Computed values

Compound  Space group  Case  Functional  Remark  Result
amorphous Si2N2O surface with NH2, OH and NH densities of 1.7, 3.4 and 3.4 nm⁻², respectively  -  I atom (bonded to Hf; accepting an H bond from N; one of 3 alike) of intact adsorbed HfI4, coverage 0.85 per nm²  r2SCAN on r2SCAN+rVV10 geometries  one small patch, and a learned potential made the glass; the surface is metastable, as it has a lower form; a bond of the surface opens  initial-state Bader charge of I (no core hole) -0.58 e; q_Bader(I) with the core hole (hole charge included) 0.08 e; gain in QTAIM electron population of the adsorbate due to the core hole (exaggerates the charge transfer) 0.11; CLS_max − CLS_min for I 3d5/2 over like atoms (initial state) 0.09 eV
OH-terminated 4H-SiC(0001) (one OH per surface Si atom)  -  band of the O-H stretch of hydrogen-bonded OH bonded to Si (11 modes per cell) at the reacting site before the step O-H* + HfCl4 → O-HfCl3* + HCl, 1.0 nm² cell  r2SCAN+rVV10  an idealized termination  average bond length for the stretching mode 0.971 angstrom; axial component of the bond's Cartesian interatomic force constant 45.4 eV/Å²; H···O hydrogen bond distance 2.14 angstrom
zircon-type HfSiO4  -  pair made of F incorporated on the O sublattice and F incorporated on the O sublattice, charge +1, spin 1/2, about C2 symmetry, nucleus: O with 1 Si at 1.63 Å and 2 Hf at 2.13 to 2.31 Å, 3.22 Å from the atom with the most spin, mean of 2 alike  r2SCAN on HSE06 geometries  this charge is never the stable one; in a test radical the isotropic part was over 25% off the all-electron value  Fermi contact hyperfine coupling a_iso of ¹⁷O -6.08 MHz; axial component of the ¹⁷O hyperfine tensor, (A∥ − A_iso)/2 -1.43 MHz
C  Fd-3m  substitutional vanadium, charge -1, spin 1, about Td symmetry, nucleus: C with 4 C at 1.54 to 1.56 Å, 2.95 Å from the atom with the most spin, mean of 12 alike  r2SCAN on HSE06 geometries  in a test radical the isotropic part was over 25% off the all-electron value  A_iso(¹³C) 0.10 MHz; dipolar ¹³C hyperfine coupling constant T (A∥ = a_iso + 2T) 0.71 MHz
the reaction Ru(cymene)(chd)* → Ru(cyclo[CH2CHCHCHCHCH])(cymene)* + H* on Ru(0001) precovered with 7.5 O per nm²  -  1.59 nm² cell, chd: 1,3-cyclohexadiene, cymene: p-cymene  harmonic transition-state theory on r2SCAN+rVV10//rev-vdW-DF2  the same calculation in rev-vdW-DF2 missed its lab check on clean surfaces' barriers; any barrier to entering the layer is left out; may be too fast, as any rise to the separated fragments isn't counted  log10 of the reactive sticking coefficient at 300 °C, neglecting site blocking by the layer 0.0
(001)-oriented anatase TiO2 after surface hydroxylation (4.7 × 10¹⁴ terminal OH groups/cm²)  -  Cl atom (bonded to Mo, and to Ti of the surface) of intact adsorbed MoO2Cl2, coverage 0.78 per nm²  r2SCAN ΔSCF on r2SCAN+rVV10 geometries  its lab check passed, but had no case like this; the real surface's full reconstruction is left out  Cl 2p3/2 core-level binding energy (CLBE, from the surface's pre-adsorption vacuum level, aligned to one measured peak) 204.65 eV
F transfer to the surface (TiF2* → TiF* + F*) on the Al-terminated Al3Ti(110) slab with a preadsorbed C layer of 10.7 atoms nm⁻²  -  1.4 nm² cell  rev-vdW-DF2  this method missed its lab check on clean surfaces' barriers; the surface itself rearranges; the layer rearranges into a lower form than its reference; an adsorbed state may be short-lived; the layer has a lower arrangement that the search missed; the saddle has no imaginary mode on a rigid slab; counts from the reactant's rearranged layer; the top may be too high, as its layer is in a higher form than the reactant's; may include a further rebuilding of the surface; the saddle is mainly another motion than the bond's breaking  transition-state energy relative to the adsorbed reactant 0.68 eV
m-HfO2  -  pair made of Ti incorporated on the Hf sublattice and Y incorporated on the Hf sublattice, charge 0, spin 1/2, about C1 symmetry, nucleus: Y with 7 O at 2.15 to 2.46 Å, part of the defect, 4.54 Å from the atom with the most spin  PBEsol on HSE06 geometries  a lower, rearranged state exists  integrated spin magnetization in the atom's Voronoi volume 0.006 electrons
InMe3 adsorbed on β-Si3N4(0001) with 6.0 Si-H and 6.0 NH per nm²  -  coverage 0.67 per nm², intact  r2SCAN+rVV10  -  closest bonding distance of adsorbate In to surface N 2.65 angstrom; largest change in indium-carbon bond length on adsorption 0.018 angstrom
gas-phase ligand-exchange reaction SiF2(CH2CH3)2 + Zn(C2H5)2 → SiF(CH2CH3)3 + Zn(C2H5)F  -  -  transition-state theory with Eckart tunneling on PW6B95-D3(BJ)//ωB97X-D3(BJ)  not checked against measurements  common logarithm of the high-pressure limiting rate coefficient in cm³ molecule⁻¹ s⁻¹ at 100 °C -31.1; common logarithm of the high-pressure limiting rate coefficient in cm³ molecule⁻¹ s⁻¹ at 200 °C -28.0; common logarithm of the high-pressure limiting rate coefficient in cm³ molecule⁻¹ s⁻¹ at 300 °C -26.0; common logarithm of the high-pressure limiting rate coefficient in cm³ molecule⁻¹ s⁻¹ at 400 °C -24.5
gaseous Cr(CO)4(OH2)⁺  -  quartet, cation of: aquatetracarbonylchromium  ωB97M-V//ωB97X-D3(BJ)  a ground state's spin is unsure  electronic energy of the doublet relative to the quartet 0.15 eV; sextet–quartet electronic energy gap, E(sextet) − E(quartet) 0.38 eV
the aqueous cleavage of the Sn-O bond of Sn(CH3)(OH)2-OSn(OH)2CH3 (a cluster model of a tin-oxo resist) by HF2⁻ with NH4⁺  -  3 further explicit waters, etchant at 1 mol/L, its parts already together, a path on which the metal first binds the new group  PBE0-D3(BJ)/SMD//B3LYP-D4  this method missed its lab check; includes the metal's uptake of water; the metal may hold too few waters; forms with a further bridge, which can be much lower, were left out  relative Gibbs energy of the pre-reactive complex (25 °C, separated reactants as zero) -14.8 kJ mol⁻¹; first transition-state free energy referenced to the reactants at infinite separation (tin–fluorine bond formation, 25 °C) -0.3 kJ mol⁻¹; Gibbs free energy of TS2 (Sn–F bond formation) relative to the separated reactants at 25 °C -10.0 kJ mol⁻¹; Gibbs energy of the 2nd intermediate with respect to the infinitely separated reactants at 25 °C (bond retained, new group other than water coordinated to the metal) -51.1 kJ mol⁻¹; Gibbs energy ΔG of transition state 3 (involving 2 hydrogen transfers) at 25 °C referenced to the reactants at infinite separation -23.3 kJ mol⁻¹
TiAl  P4/mmm  free-standing 2.95 nm thick (110) film, indices of the four-atom cell, 21 atomic layers, both faces Al-terminated, 300 K, current along [1-10]  PBEsol on rescaled r2SCAN geometries  not checked against measurements; functionals differ widely on its moments  ballistic conductance per unit width 28.4 G₀/nm; ballistic conductance per unit cross-sectional area 0.751 ×10¹⁵ S/m²; ballistic conductance per unit area relative to bulk 0.846; conductivity relative to bulk at the same constant relaxation time 0.764
Si0.5Ge0.5(100)-(2×1):H (one H per dimer atom)  -  etch step (*Ge)SiH3 + *Ge-H → *Ge + *Ge + SiH4(g) (SiH4 leaving, with a neighbour's H; once the site has reacted with 2 H2), at the Si that starts bonded to H at 1.48, H at 1.48, H at 1.49 and Ge at 2.39 Å, whose 2.39 Å bond breaks, 1.22 nm² cell  HSE06-D3(BJ)//r2SCAN+rVV10  not checked against measurements; may include the relief of strain in an etched pit; one random arrangement of the alloy  reaction energy to the adsorbed products, before desorption 0.93 eV
ordered Hf0.5Zr0.5O2  Pc  pair made of Al incorporated on the Zr sublattice and La incorporated on the Hf sublattice, polar orthorhombic phase, Hf and Zr in alternate (001) planes, charge -1, spin 1/2, about C1 symmetry, nucleus: Hf with 7 O at 2.05 to 2.27 Å, 2.11 Å from the atom with the most spin  DD-PBE0 on HSE06 geometries  this charge is never the stable one; the isotropic part lacks core polarization  isotropic component of the ¹⁷⁷Hf hyperfine tensor -22.2 MHz; ¹⁷⁷Hf anisotropic hyperfine parameter b (A∥ = a + 2b) 0.44 MHz
Si(100)-(2×1)-H phase with all dimers doubly occupied as H–Si–Si–H  -  band of the C-C stretch of CH3 bonded to C (mixed with the rock of CH3 bonded to C; the 3rd highest in wavenumber of 3 such; 4 modes per cell) at the reacting site after the step Si-H* + Hf(NEt2)4 → Si-Hf(NEt2)3* + HNEt2, 1.2 nm² cell  DFT (PBEsol)  not checked against measurements; the product may have lower forms; rough, from few k-points  in-plane IR intensity per cell (x + y) 35 km/mol
clean h-La2O3(0001) surface  -  C atom (bonded to H and 2 C; one of 3 alike) of intact adsorbed aniline, coverage 0.83 per nm²  r2SCAN on r2SCAN+rVV10 geometries  a little less sure, as it converged slowly  q_Bader(C) with the core hole (hole charge included) -1.25 e; gain in QTAIM electron population of the adsorbate due to the core hole (exaggerates the charge transfer) 0.14
substitutional Mn at the Al site of the Σ5 (210)[001] symmetric tilt grain boundary in CsCl-type RuAl  -  one solute atom per 1.19 nm²  r2SCAN meta-GGA  not checked against measurements; the host has moments that may be an artifact  ΔW_sep per solute atom (Rice-Wang), solute at the most stable site of either fracture surface, negative for embrittlement 0.00 eV; ΔW_sep (solute at its lowest-energy fracture-surface site) 0.00 J/m²; fracture-surface segregation energy, lowest over the sites of both surfaces, relative to substitutional solute in bulk RuAl (negative = attractive) -0.07 eV
Ir(CH2CHCH2)3 on the (111) surface of iridium precovered with 1.9 CH2CHCH2 species per nm²  -  1.61 nm² cell  r2SCAN+rVV10//rev-vdW-DF2  the same calculation in rev-vdW-DF2 missed its lab check on clean surfaces; it binds differently on the clean surface  adsorption energy difference from the bare surface (positive if weaker) 0.30 eV
TaC  Fm-3m  S bound to the C vacancy, S next to 6 Ta and 12 C  PBEsol on rescaled r2SCAN geometries  not checked against measurements; the small cell strains the interstitial, raising its energy  E_b of interstitial S to the vacancy (no ZPE, E_b > 0 for attraction) 5.84 eV; S–vacancy binding energy (relative to interstitial S, positive for attraction, with r2SCAN ZPE correction) 5.84 eV
gas-phase ligand-exchange reaction TiH2I2 + SiH4 → TiH3I + SiH3I  -  -  ωB97X-D3(BJ)  -  r_Ti–H (new bond in product 1) 1.68 angstrom; Mayer bond order of the new Ti-H bond in the first product 0.97; Hirshfeld charge q(Ti) in the first product 0.46 e; distance between the newly bonded Si and I atoms in the second product 2.42 angstrom; Si-I Mayer BO (bond formed, product 2) 1.14; Hirshfeld partial charge q(Si) in the second product 0.28 e
amorphous SiO2 with one OH group to six Si (modelled as Si36O75H6)  -  reaction Si-OH + CH3OH → Si-OCH3 + H2O of one molecule with one Si-OH bond, at one 1.61 Å bond picked for a low transition state, with the attacked Si bonded to 4 O, and the leaving O to 1 H and 1 Si at an angle of 121° to the bond  r2SCAN on r2SCAN+rVV10 geometries  barely checked against measurements; the glass is a bond-switching model; probably about 0.2 eV too low, to judge by coupled cluster on molecules; the highest of 2 saddles; includes a lasting rearrangement of the glass  relative TS energy ΔE_TS (w.r.t. the gas-phase reactant and guest-free glass) 0.98 eV
aqueous-phase scission of the indium–oxygen bond in In(OH)2(H2O)-OIn(OH)2(H2O) (a molecular model for In2O3) by H3PO4  -  3 further explicit waters, etchant at 1 mol/L, a path on which the metal first binds the new group  ωB97M-V/SMD//B3LYP-D4  this method missed its lab check; the metal has fewer neighbors than in many solids, so may react far more easily than its film; the metal may hold too few waters; ωB97M-V's barriers on metals are below measured ones; forms with a further bridge, which can be much lower, were left out  gas-phase electronic energy component of the Gibbs free energy of activation at 25 °C -2.3 kJ mol⁻¹; continuum solvation contribution to the Gibbs energy of activation at 25 °C 47.4 kJ mol⁻¹; ΔZPE term of the free-energy barrier ΔG‡ at 25 °C -1.7 kJ mol⁻¹; thermal enthalpy part of the Gibbs energy barrier at 25 °C -1.3 kJ mol⁻¹; entropic contribution (−TΔS‡) to the Gibbs free energy of activation at 25 °C 4.0 kJ mol⁻¹
reaction Ni(dmap)2* → Ni(CH3N(CH3)CHCH(CH3)O)(dmap)* + H* on Ni/Si-terminated NiSi(111) precovered with 7.8 Ni per nm²  -  1.54 nm² cell, dmap: 1-dimethylamino-2-propoxide  r2SCAN+rVV10//rev-vdW-DF2  the same calculation in rev-vdW-DF2 missed its lab check on clean surfaces' barriers; the clean surface was searched harder than the layer; it binds differently on the clean surface  change in apparent activation energy relative to the clean surface, both measured from the gas phase 0.65 eV